Formula, Space group, Theory, Result
Y2PtAu, Fm-3m, LDA, minimum optical phonon frequency ω_min at the Γ point (imaginary modes negative) 45.82 cm^-1
HfMn2Cu2Zn, Imm2, MACE-MPA-0 (machine-learned potential), volume 13.7 Å3/atom